First-principles data

[r²SCAN] Ba₂Zn₅Si₃ (space group P4mm): shortest Si–Si distance = 2.50 Å, d_NN(Zn–Si) = 2.59 Å, d_NN(Ba–Si) = 3.35 Å
[r²SCAN] Mo₂Mn₆P₃ (space group Pmmn): d_NN(Mn–P) = 2.29 Å, d_NN(Mo–P) = 2.49 Å
[r²SCAN] HfCoIn (space group Cmcm): d_NN(Co–In) = 2.54 Å, d_NN(Hf–Co) = 2.65 Å
[r²SCAN] Pd12Pt5Au (space group C2/m): shortest Pd–Pd distance = 2.73 Å, shortest Pt–Pt distance = 2.75 Å, d_NN(Pd–Pt) = 2.76 Å, d_NN(Pd–Au) = 2.79 Å
[r2SCAN+U] TlNp₆O₁₈ (space group P1): d_NN(Np–O) = 1.87 Å, d_NN(Tl–O) = 2.72 Å
[r²SCAN] Y₂FeRu₃ (space group R3̄m): d_NN(Fe–Ru) = 2.61 Å, d_NN(Y–Ru) = 3.04 Å
[r²SCAN] Y₂Zr₃Sn₄ (space group P2₁/c): d_NN(Zr–Sn) = 2.87 Å, d_NN(Y–Sn) = 3.07 Å
[r²SCAN] Ca₂NiAl₄Ge₂ (space group I4/mmm): d_NN(Ni–Al) = 2.45 Å, d_NN(Al–Ge) = 2.70 Å, d_NN(Ca–Ge) = 3.00 Å
[r²SCAN] ScPt2In (space group Cmcm): d_NN(Pt–In) = 2.76 Å, d_NN(Sc–Pt) = 2.79 Å
[r2SCAN+rVV10] Tl₂U₃Se₆ (space group C2/m): d_NN(U–Se) = 2.90 Å, d_NN(Tl–Se) = 3.29 Å
[r2SCAN+U] FrFeF6 (space group R-3m): d_NN(Fe–F) = 1.76 Å, d_NN(Fr–F) = 3.16 Å
[r²SCAN] Y2Pd2Al3 (space group C2/m): d_NN(Pd–Al) = 2.55 Å, d_NN(Y–Pd) = 2.88 Å